| formula | case | theory | remark | r_min(Cu-Al), measured from the antisite atom [Å] | nearest-neighbor Cu-Cu separation around the Cu antisite [Å] | Bader charge on the Cu antisite atom [e] | atomic volume of the Cu antisite from Voronoi tessellation [Å^3] |
|---|---|---|---|---|---|---|---|
| Cu substituting for Al at the metastable form of the coincidence interface of Al-terminated θ-CuAl2(001) with N-terminated WC-type TaN(0001) | ground-state site, one antisite per 1.08 nm² of interface, 3:15 surface-cell match, rotation angle 15°, TaN under 0.1% and -3.7% in-plane strain | r2SCAN | an idealized interface, with no sites tried inside the TaN; the clean interface may be only metastable; a lower structure may exist | 2.51 | 2.58 | -1.62 | 13.6 |